DFT results

* wurtzite ZnO in P63mc, Ag on Zn's site next to Ga on Zn's site, charge +1, spin 1/2, about C1 symmetry, nucleus: Zn with 4 O at 1.96 to 1.99 Å, 3.08 Å from the atom with the most spin: HSE06 quadrupole coupling eQVzz/h of ⁶⁷Zn 7.06 MHz, field-gradient asymmetry η 0.89, net spin on the atom (in its Voronoi cell) 0.004 electrons, net s spin on the atom (in its PAW sphere) -0.001 electrons, net p spin on the atom (in its PAW sphere) -0.001 electrons, net d spin on the atom (in its PAW sphere) 0.005 electrons
* rutile SnO₂, Zn_Sn–Zn_Sn, charge -3, spin 1/2, about Cs symmetry, nucleus: Zn with 6 O at 2.05 to 2.21 Å, part of the defect, 2.21 Å from the atom with the most spin: PBEsol on HSE06 geometries (remark: a mean over unlike nuclei or directions; another electronic state than HSE06's) quadrupole coupling eQVzz/h of ⁶⁷Zn 13.2 MHz, net spin on the atom (in its Voronoi cell) 0.039 electrons